First-principles data

clean (110) facet of W, reaction Si(OH)(OtBu)3 → Si(OtBu)3* + OH* (Si(OH)(OtBu)3 = tris(tert-butoxy)(hydroxy)silane) at a full inhibitor layer of butanethiol (bound by BuSH → C4H9S* + ½ H2; 6.1 per nm²), 1.48 nm² supercell, gas pressure 10 Pa
functional: transition-state theory on rev-vdW-DF2//r²SCAN+rVV10
remark: not checked against measurements; a surface atom is drawn up, over an unknown barrier; from a constrained structure, not a true saddle; its electronic state is in doubt; with estimated vibrations
Arrhenius activation energy of the reaction from the adsorbed state at 250 °C: 9.97 eV
log10(k/s⁻¹) from the adsorbed state at 250 °C: -84.6
log10 of the probability of reaction per gas-surface collision at 250 °C: -100.1

bare Cu(111), reaction Ru(tmm)(CO)3 → Ru(tmm)(CO)2* + CO* (Ru(tmm)(CO)3 = tricarbonyl(trimethylenemethane)ruthenium) at a full inhibitor layer of imidazole (bound by imidazole → C3H3N2* + ½ H2; 6.1 per nm²), 1.48 nm² cell, gas at 10 Pa
functional: transition-state theory on rev-vdW-DF2//r²SCAN+rVV10
remark: not checked against measurements; a higher saddle may lie on the way; a surface atom is drawn up, over an unknown barrier; from a constrained structure, not a true saddle; with estimated vibrations
Arrhenius activation energy of the reaction from the adsorbed state at 250 °C: 2.57 eV
log10(k/s⁻¹) from the adsorbed state at 250 °C: -12.2
log10 of the site-normalized forward reaction rate in s⁻¹ at 250 °C, treating the reaction as irreversible: -22.9

amorphous TiO2 with 4.1 OH per nm², carrying the product of O-H* + Mo(cht)(CO)3 → O-Mo(CO)3(cht·H)*, reaction Mo(CO)3(cht·H)* + H2 → Mo(CO)2(cht·H)(H2)* + CO, 1.46 nm² cell, gas at 10 Pa
functional: transition-state theory on ωB97M-V//r²SCAN+rVV10
remark: not checked against measurements; a lower path may exist; one patch of a glass that a learned potential made; the ligand could probably leave far faster unaided
Arrhenius activation energy of the reaction from the adsorbed state at 250 °C: 0.75 eV
log10(k/s⁻¹) from the adsorbed state at 250 °C: 9.9
log10 of the probability of reaction per gas-surface collision at 250 °C: -6.5

amorphous SiO2 with 4.1 OH per nm², reaction O-H* + HfCl4 → O-HfCl3* + HCl at a full inhibitor layer of (dimethylamino)dimethyl(3,3,3-trifluoropropyl)silane (bound by SiMe2(C2H4CF3)(NMe2) + H* → SiC5H10F3* + C2H7N; 2.1 per nm²), less one molecule per cell,, 1.45 nm² cell, gas at 10 Pa
functional: transition-state theory on rev-vdW-DF2//r²SCAN+rVV10
remark: not checked against measurements; one patch of a glass that a learned potential made; the slab has a lower form; with estimated vibrations
Arrhenius activation energy of the reaction from the adsorbed state at 250 °C: 0.52 eV
log10(k/s⁻¹) from the adsorbed state at 250 °C: 8.1
lg(k_rev/s⁻¹), T = 250 °C: 9.9
Arrhenius activation energy for product desorption into the gas phase at 250 °C: 0.27 eV
250 °C desorption rate constant of the gaseous product, as log10(k/s⁻¹): 13.0
log10 of the probability of reaction per gas-surface collision at 250 °C: -2.7

bare TiN(100), reaction MoCl5 → MoCl4* + Cl* at a full inhibitor layer of iodoethane (bound by EtI → C2H5* + I*; 1.7 per nm²), less one molecule per cell,, 1.78 nm² cell, gas at 10 Pa
functional: transition-state theory on r²SCAN+rVV10
remark: not checked against measurements; an unconfirmed saddle; its electronic state is in doubt; the inhibitors move aside, over an unknown barrier; with estimated vibrations
Arrhenius activation energy of the reaction from the adsorbed state at 400 °C: 1.12 eV
log10 of the first-order pre-exponential factor for reaction of the adsorbed species in s⁻¹ at 400 °C: 13.2
log10(k/s⁻¹) from the adsorbed state at 400 °C: 4.8
lg(k_rev/s⁻¹), T = 400 °C: 3.4
log10 of the site-normalized forward reaction rate in s⁻¹ at 400 °C, treating the reaction as irreversible: 4.0

amorphous HfO2 with 6.7 OH per nm², reaction [C6H5N]H* + LaCp3 → [C6H5N]La(C5H5)2* + CpH (LaCp3 = tris(cyclopentadienyl)lanthanum) at a full inhibitor layer of aniline (bound by aniline + OH* → C6H6N* + H2O; 4.2 per nm²), less one molecule per cell,, 1.19 nm² cell, gas at 10 Pa
functional: transition-state theory on HSE06-D3(BJ)//r²SCAN+rVV10
remark: not checked against measurements; one patch of a glass that a learned potential made; with estimated vibrations
Arrhenius activation energy of the reaction from the adsorbed state at 250 °C: 2.05 eV
log10(k/s⁻¹) from the adsorbed state at 250 °C: -6.7
lg(k_rev/s⁻¹), T = 250 °C: 9.4
log10 of the probability of reaction per gas-surface collision at 250 °C: -15.8

Si(100)-2×1:H, with a single H on every dimer atom, reaction Si-H* + MoOCl4 → Si-Cl* + MoHOCl3, 1.18 nm² supercell, gas pressure 10 Pa
functional: transition-state theory on optB88-vdW//r²SCAN+rVV10
remark: r2SCAN+rVV10 missed its lab check on sticking probabilities; an electron probably moves on adsorption
Arrhenius activation energy of the reaction from the adsorbed state at 250 °C: 0.85 eV
log10(k/s⁻¹) from the adsorbed state at 250 °C: 4.0

clean (0001) facet of Ru, reaction Ru(EtCp)2 → C14H17Ru* + H* (by C-H scission; Ru(EtCp)2 = bis(ethylcyclopentadienyl)ruthenium) at a full inhibitor layer of imidazole (bound by imidazole → C3H3N2* + ½ H2; 4.4 per nm²), 1.57 nm² supercell, gas pressure 10 Pa
functional: transition-state theory on rev-vdW-DF2//r²SCAN+rVV10
remark: not checked against measurements; the inhibitors move aside, over an unknown barrier; the top may be a constrained point on the way into the layer; with estimated vibrations
Arrhenius activation energy of the reaction from the adsorbed state at 250 °C: 1.71 eV
log10(k/s⁻¹) from the adsorbed state at 250 °C: -3.6
lg(k_rev/s⁻¹), T = 250 °C: 9.2
log10 of the probability of reaction per gas-surface collision at 250 °C: -17.3